{"compound": "La4RuZn2", "space_group": "C2/m", "system": "Co_Ru defect, sublattice concentration 1/4", "method": "HSE06", "remark": "doubtful: it includes the strain energy of another functional's geometry", "substitutional energy [eV]": 1.6}